Computed values

| crystal | space group | system | method | result |
|---|---|---|---|---|
| LiCa₃Ga₃ | C2/m | (101̄)-oriented surface | DFT-PBEsol | workfunction 2.67 eV |
| LaAl₅ | P6/mmm | - | DFT-r2SCAN | modulus of rigidity 37 GPa; elastic modulus 95 GPa |